First-principles data

r²SCAN predicts that Al₂Ir₆Zn₃Zr (Immm) (remark: without LO-TO splitting) has a highest Γ-point phonon frequency of 327 1/cm.
r²SCAN gives rubidium tellurate (I4/mmm) (remark: doubtful: two programs disagree under PBEsol) a c-axis lattice thermal conductivity at 300 K of 1.756 W m⁻¹ K⁻¹.
LDA gives PbSSeSn (P2/m) an E_f of -0.61 eV atom⁻¹.
MACE-MPA-0 (machine-learned potential) predicts that ScTiO (P4/nmm) has a mean atomic volume of 13.2 Å³ per atom.